Formula & Symmetry & System & Functional & Remark & Result \\
\hline
Ge3Ru2Tm3 & Cmcm & - & r2SCAN & - & formation energy -0.87 eV/atom \\
K3S3Si & C2/m & - & HSE06 & - & formation energy -1.25 eV/atom \\
AlCs3O3 (11-1) & C2/m & - & r2SCAN & - & ionization energy 2.41 eV \\
Bi12O20Zn & I23 & - & r2SCAN & the magnetic order is undecided & net magnetic moment 0.05 μB/atom \\
Li2S12W5 (001) & P2 & - & r²SCAN+rVV10 & - & surface energy 0.11 J/m2 \\
Ba3Ge3SeSn & Pnma & - & HSE06 & - & calculated least direct gap 1.49 eV; calculated band gap with spin-orbit coupling 1.27 eV \\
BeCsRbSiTe4 & C2 & - & HSE06 & - & calculated band gap 2.12 eV \\
Ga4NbO8 & C2/m & - & HSE06 & - & calculated band gap 1.47 eV \\
CuLiO2 & Pnma & - & r²SCAN, for its lowest face & - & surface energy 0.38 J/m²; ionisation energy of the face 6.53 eV \\
CaF6Sr2 & I4/mmm & - & r²SCAN+rVV10 & - & formation energy -4.27 eV/atom \\
As8FeNi7VZr7 & Pm & - & r2SCAN & - & density 8.02 g/cm³; energy above competing phases 53 meV/atom; cohesive energy 5.22 eV/atom; states at Fermi level 0.51 per eV per atom \\
HfV15O40 & I4 & - & r²SCAN+U & - & volume 12.6 Å³/atom \\
Ti2Co3Si & P63/mmc & (20-21) surface & r2SCAN & - & surface energy 2.62 J/m2 \\
Mo8Nb12Pd7S32Sc2Se8 & R3m & spin-unpolarized & r2SCAN & - & density 5.62 g/cm³; cohesive energy 5.02 eV/atom; states at Fermi level 0.281 per eV per atom \\
Tl4RhRu3O14 & Pmma & - & r2SCAN & - & calculated band gap 0.00 eV \\
AgF4Zn & P21/c & - & r2SCAN & - & shear modulus 23 GPa; Young's modulus 61 GPa \\